According to RPBE//r2SCAN+rVV10, the reaction AsH2* + H* → AsH* + H2(g) (elimination from an adsorbed fragment; the group's H leaves with the other site's H) at two neighbouring rebonded atoms at a step's foot (Si-AsH2 and Si-H) on otherwise H-covered Si(001)-2×1 with rebonded SB steps (4.73 nm² cell) (remark: not checked against measurements; a spin crossing wasn't calculated) has an activation energy of 1.97 eV. According to r2SCAN on r2SCAN+rVV10 geometries, the reaction P=O + NH3 → P(NH2)-OH of one molecule with one P=O bond in amorphous Si28B6P4O75 (BPSG, 3 B : 2 P : 14 Si) (at one 1.46 Å bond picked for a low product, with the attacked P bonded to 4 O, and the double bond's O to 1 P) (remark: barely checked against measurements; the glass is a bond-switching model; other bonds change too; probably about 0.2 eV too low, to judge by coupled cluster on molecules; includes the molecule's move from another atom, where it may react more easily) has a reaction barrier measured from the molecule's most stable state beside the bond of 3.45 eV. According to optB88-vdW//r2SCAN+rVV10, the reaction SiMe2(C2H4CF3)(NMe2) → C7H15F3NSi* + H* (by C-H scission; SiMe2(C2H4CF3)(NMe2) = (dimethylamino)dimethyl(3,3,3-trifluoropropyl)silane) on bare Cu(111) (0.88 nm² cell) (remark: r2SCAN+rVV10 missed its lab check on barriers; crowded by its periodic images) has a surface reaction barrier starting from the adsorbed state of 0.96 eV and a ΔE‡ relative to the separated reactants of -0.06 eV. At the HSE06-D3(BJ)//r2SCAN+rVV10 level, the etch step *AlF + HF(g) → *AlF-F + H (on 1 O) (HF splitting its H-F bond) on amorphous Al2O3 with 7.2 F per nm² (at a site with one Al that starts bonded to F at 1.78, O at 1.80, O at 1.88, O at 1.88 and O at 1.88 Å, 1.11 nm² cell) (remark: not checked against measurements; a lower path may exist; a surface atom is also pulled from its site; one patch of a glass that a learned potential made; one site of one small amorphous model; the surface is metastable, as it has a lower form) shows an E_act (adsorbed reactants → TS) of 0.44 eV, a saddle-point energy relative to the separated-reactant asymptote of -0.46 eV and a reverse barrier height of 0.82 eV. According to HSE06-D3(BJ)//r2SCAN+rVV10, the etch step Cl2(g) → Cl (held as an anion, near the surface but with no covalent bond to it) + Cl (on the site's own Ge and its neighbour Si), with the surface's Ge-Si (the named bond) parted (the first reaction of Cl2 near the Ge-Si dimer bond of (*Si)2(*SiCl)GeCl) on 2×1-reconstructed Si0.5Ge0.5(100) surface, one Cl per dimer atom (initial bond lengths at one Si site: Si–Cl 2.04 Å, Si–Ge 2.38, 2.39, 2.46 Å, cell area 1.22 nm²) (remark: r2SCAN+rVV10 missed its lab check on barriers; another bond may react more easily; one random arrangement of the alloy) has an E(TS) − E(adsorbed state) of 0.69 eV, a saddle-point energy relative to the separated reactants of 0.48 eV, an activation energy of the reverse reaction of 0.50 eV and a highest overall barrier between any state and a later state on the energy profile of 0.69 eV. According to r2SCAN+rVV10, the reaction PhCOOH → C7H5O2* + H* (by C-H scission; PhCOOH = benzoic acid) on clean W(110) (1.13 nm² periodic slab model) (remark: this method missed its lab check on barriers) has a surface reaction barrier starting from the adsorbed state of 1.02 eV and a ΔE‡ relative to the separated reactants of -3.38 eV. According to RPBE//r2SCAN+rVV10, the etch step *RuO2Cl + *Cl → RuO2Cl2(g) (the Ru is an adatom, and takes Cl from the terrace) on Ru(0001) with 1.0 Cl per nm² on its terrace (1.01 nm² cell) (remark: not checked against measurements; no saddle was found; the initial surface has a lower form) has an activation energy of 3.95 eV. At the RPBE//r2SCAN+rVV10 level, the reaction SiH3* → SiH2* + H* (decomposition of an adsorbed fragment; the group's H moves to a surface C atom that is bonded to its site) at two bonded surface atoms (Si-SiH3 and bare C) on otherwise H-passivated 4H-SiC(11-20) (1.07 nm² simulation cell) (remark: r2SCAN+rVV10 missed its lab check on barriers) shows an activation energy of 1.13 eV and an activation energy of the reverse reaction of 1.64 eV. At the ωB97M-V//r2SCAN+rVV10 level, the reaction OH* + MeSO3H → O3SMe* + H2O (surface group's replacement) on hydroxylated (101) surface of α-cristobalite SiO2, 4.9 OH nm⁻², all single silanols (1.63 nm² simulation cell) (remark: not checked against measurements) shows a barrier height referenced to the adsorbed state of 0.86 eV, a ΔE_TS with reactants at infinite separation as reference of -0.14 eV and a reverse barrier height with respect to the products in their adsorbed state of 0.70 eV. At the RPBE//r2SCAN+rVV10 level, the ligand transfer F* + HCOOH → HCOO* + HF, which hands HCOO to a top Hf atom (originally bonded to 5 F and 3 O) on HfO2(-111) (monoclinic, fluorinated surface, 18.3 F/nm²) (in-plane supercell area: 1.31 nm2) (remark: r2SCAN+rVV10 missed its lab check on barriers; the saddle may be that of another motion; the starting site has a lower form; the surface is metastable, as it has a lower form) shows an E(TS) − E(adsorbed state) of 1.63 eV, a saddle-point energy relative to the separated reactants of 1.43 eV and an energy barrier of the back reaction from the adsorbed products of 0.05 eV. At the HSE06-D3(BJ)//r2SCAN+rVV10 level, the reaction H* + H* → H2(g) (recombinative desorption) at neighbouring atoms of two dimers in one row (Ge-H and Ge-H) on otherwise clean 2×1-reconstructed Ge(001) with the first atom's dimer partner replaced by one Sn atom (2.56 nm² simulation cell) (remark: r2SCAN+rVV10 missed its lab check on barriers) shows an activation energy of 1.65 eV and a reverse barrier height with respect to the products in their adsorbed state of 0.75 eV. At the r2SCAN on r2SCAN+rVV10 geometries level, the reaction Si-N + NH3 → Si-NH2 + H-N of one molecule with one Si-N bond in amorphous Si3N4 (at one 1.84 Å bond picked as typical, with the attacked Si bonded to 4 N, and the leaving N to 3 Si at angles of 102° and 118° to the bond) (remark: barely checked against measurements; a learned potential made the glass; other bonds change too; probably about 0.2 eV too low, to judge by coupled cluster on molecules; the highest of 2 saddles; the molecule is no longer intact at the start; a higher saddle may lie on the way) shows a reaction barrier measured from the molecule's most stable state beside the bond of 0.50 eV.